DFT results

- isolated Pt adatom on NH-terminated TiN(111) (1 ML NH on the sites of the next N layer): transition-state theory on rev-vdW-DF2 (remark: the same calculation in r2SCAN+rVV10 missed its lab check on barriers; the adatom is metastable, as it's lower once it enters or rearranges the surface; it has partly or wholly broken a bond of the surface; an idealized termination; the prefactor is assumed, and may be tenfold off; only a scale, as the barrier is under 3 kT) adatom hop rate per path along the easy diffusion direction at 400 °C 1.1e+12 s⁻¹
- the reaction CH2C* → CH2* + C* on Rh(100): RPBE//rev-vdW-DF2 (remark: further bonds break past the saddle) Ea from the adsorbed reactant 1.21 eV
- MgAl2O4 spinel (space group Fd-3m), Mn on Al's site, with the pure elements as reservoirs: rev-vdW-DF2 with HSE06 band edges (remark: not checked against measurements) defect formation energy E^f for a mid-gap Fermi level 3.83 eV, stable charge state q at midgap EF 1 e
- polar Pca2₁ Hf0.5Zr0.5O2 with cation-site fractions of 6.25% Ba and 6.25% W, fully relaxed Hf14Zr14Ba2W2O64 supercell, one special quasi-random structure: r2SCAN+rVV10 crystal density 8.139 g/cc, effective polar phonon frequency 264 cm-1